α-cristobalite SiO2(101) with 4.9 single silanols per nm², band of the Si-O stretch of OH bonded to Hf and Si (one mode per cell) at the reacting site before the step O-HfCl3* + HCOOH → O-HfCl2(O2CH)* + HCl (earlier: HfCl4 binds at O-H and loses Cl as HCl), 1.6 nm² cell by rev-vdW-DF2 (remark: such values missed their lab check in r2SCAN+rVV10; less sure, as it couples to atoms that were held) -> harmonic wavenumber 799 cm-1